Q: What does PBEsol give for CoNiPd2Sb8 (P-1) (+1.5% biaxial strain parallel to (001))?
A: The DOS within ~0.4 eV of EF is 0.478 states/eV per atom, the ΔE vs. the undeformed cell is 5.586 meV/atom and the average in-plane stress (σxx + σyy)/2 (tensile > 0) is 2.414 GPa.

Q: What does MEAM (force field) give for TiNi4Al5 (P4/mmm) (remark: doubtful: it relaxed to a cell whose proportions differ from the given one's by over 8%; without LO-TO splitting)?
A: The highest-frequency Γ mode without LO–TO splitting is 431 1/cm.